Computed values

Calculations on MgNiGeO4 (space group Imma) with r2SCAN+U+rVV10 yield a shear modulus of 101 GPa and a Young's modulus of 258 GPa.
Calculations on BaPr$_2$Se$_3$ (space group P-3m1, trigonal) with r2SCAN+rVV10 yield a density of 6.14 g/cm³, an energy above competing phases of 11 meV/atom and a states at Fermi level of 0.36 per eV per atom.
Calculations on ZrSnN$_2$ (space group R3m, rhombohedral) with DFT-r2SCAN yield a bulk modulus of 48 GPa.
Calculations on Hf$_2$Ti$_3$GeO$_{12}$ (space group P-1, triclinic) (temperature: 300) with DFT-r2SCAN yield a lattice thermal conductivity in its best direction at 300 K by the Boltzmann equation in r2SCAN of 3.61 W/(m K), a mean lattice thermal conductivity with one isotope of each element at 300 K by the Boltzmann equation in r2SCAN of 2.79 W/(m K), a share of the heat-carrying phonons' scattering that is by four-phonon collisions at 300 K by the Boltzmann equation in r2SCAN of 7.0 %, a free path beyond which half of the heat is carried at 300 K by the Boltzmann equation in r2SCAN of 9.9 nm, a lattice thermal conductivity along a at 300 K by the Boltzmann equation in r2SCAN of 2.29 W/(m K) and a lattice thermal conductivity along b at 300 K by the Boltzmann equation in r2SCAN of 3.60 W/(m K).
With r2SCAN+U, we obtain for LuBiGa$_2$Mo$_2$O$_{12}$ (space group Pc, monoclinic) a bulk modulus of 148 GPa.
With DFT-PBEsol, we obtain for a (0 1 0) slab of Cu$_3$Al$_4$Si$_4$ (space group Ibam, orthorhombic) a work function of 4.67 eV.
With r2SCAN+rVV10, we obtain for SnBi$_3$Sb$_6$ (space group R3m, rhombohedral) a plasma frequency along b of 3.38 eV, a plasma frequency along c of 2.77 eV and a highest plasma frequency of any direction of 3.38 eV.
Calculations on CsScO(CO$_3$) (space group P-62m, hexagonal) with r2SCAN+rVV10 yield a density of 4.13 g/cm³, an energy above competing phases of 110 meV/atom and a cohesive energy of 5.92 eV/atom.